Simulation summary

At the r²SCAN level, an ordered InAs0.4Sb0.6(100) slab (Imm2, orthorhombic) (9.0 Å thin film) shows a mean distance to the nearest neighbour of 2.692 Å, a distance between the film's outermost nuclei of 7.595 Å and a shortest distance between two atoms of 2.619 Å.
At the PET-MAD-S 1.6 (machine-learned potential) level, LaIr2In2 (I4/mmm) shows a volume of 22.0 Å³/atom.
At the r²SCAN level, CsSrSbBr6 (P312) shows a volume of 44.5 Å³/atom.
According to LDA, a TiNbSb(100) slab (I4mm, tetragonal) (8.8 Å thin film) has a work function of 3.98 eV.